| crystal | symmetry | system | method | result |
|---|---|---|---|---|
| Ti$_{4}$InN$_{2}$S | P$\bar{6}$m2, no. 187 | - | MS-PBEl | density of states within about 0.4 eV of the Fermi level 0.480 states/eV per atom |
| Zr3Ti3C2N4 | Pmm2 | - | HSE03 | density of states within about 0.4 eV of the Fermi level 0.278 states/eV per atom |
| Sr$_{2}$TaNb$_{4}$O$_{9}$ | P4/mmm, no. 123 | substitutional Se impurity at the O site (next to 2 Ta), substituted fraction x = 1/18 | BEEF-vdW | density of states within about 0.4 eV of the Fermi level 0.242 states/eV per atom |
| Zr5Ti3N8 | P4/mmm | P substituting for N (site 2 of 5), 6.25% P | HSE | density of states within about 0.4 eV of the Fermi level 0.309 states/eV per atom |
| Sc5Co2Au | Fmmm | neutral Au-on-Sc antisite (site 3 of 3), 32-atom cell | GGA-PBEsol | density of states within about 0.4 eV of the Fermi level 0.966 states/eV per atom |
| Y$_{2}$AgGa$_{9}$ | P4/mmm, no. 123 | - | r²SCAN | density of states within about 0.4 eV of the Fermi level 0.280 states/eV per atom |
| Sc$_{5}$Te$_{4}$ | I4/m, no. 87 | - | GGA-PBEsol | density of states within about 0.4 eV of the Fermi level 1.048 states/eV per atom |
| TiMo5Al2 | P-4m2 | neutral Al-on-Ti antisite, 32-atom cell | GGA-PBEsol | density of states within about 0.4 eV of the Fermi level 0.614 states/eV per atom |
| LaCu$_{2}$GeSi | I4mm, no. 107 | substitutional Al impurity at the Si site, substituted fraction x = 1/5 | r²SCAN | density of states within about 0.4 eV of the Fermi level 0.304 states/eV per atom |
| CoGaSn | F$\bar{4}$3m, no. 216 | substitutional Al impurity at the Ga site, substituted fraction x = 1/8 | rev-vdW-DF2 | density of states within about 0.4 eV of the Fermi level 0.715 states/eV per atom |
| Co$_{5}$Pd$_{4}$Ni$_{3}$ | Cm, no. 8 | neutral Co vacancy (next to 6 Co, 5 Ni and 1 Pd), supercell size: 36 atoms | GGA-PBEsol | density of states within about 0.4 eV of the Fermi level 1.164 states/eV per atom; spin polarisation near the Fermi level -68.06 %; net spin moment of the cell 35.72 μB; largest spin moment on one atom 1.970 μB |
| InCr3VTe8 | R3m | neutral Te vacancy (next to 2 Cr, 1 In and 1 V), 26-atom cell | r²SCAN | density of states within about 0.4 eV of the Fermi level 0.356 states/eV per atom; spin polarisation near the Fermi level 54.17 %; net spin moment of the cell 20.15 μB; largest spin moment on one atom 3.367 μB |
| Y$_{3}$Ru$_{3}$Ga$_{8}$ | C2/m, no. 12 | neutral Y vacancy (12-fold site), supercell size: 28 atoms | HSEsol | density of states within about 0.4 eV of the Fermi level 0.429 states/eV per atom |
| SrAg$_{4}$Ge$_{2}$ | P2/m, no. 10 | - | LDA | density of states within about 0.4 eV of the Fermi level 0.335 states/eV per atom |
| PdPt$_{3}$Ni$_{6}$ | Pm, no. 6 | - | GGA-PBEsol | density of states within about 0.4 eV of the Fermi level 1.482 states/eV per atom; spin polarisation near the Fermi level -49.05 %; largest spin moment on one atom 0.771 μB; energy of mixing from Pt2Ni3 and Pd2Ni3 in the Pm structure -12.83 meV/atom |
| PtNi$_{2}$Al$_{3}$ | P4/mmm, no. 123 | substitutional Cd impurity at the Al site (14-fold site), substituted fraction x = 1/12 | r²SCAN | density of states within about 0.4 eV of the Fermi level 0.402 states/eV per atom |